Calculations on RhSi₂ in Fm3̄m, #225 with DFT-PBEsol yield a bulk modulus B of 173 GPa. Calculations on Mg₄SnTe₅ in I4/mmm, #139 with MACE-MPA-0 (machine-learned potential) yield a bulk modulus B of 39 GPa.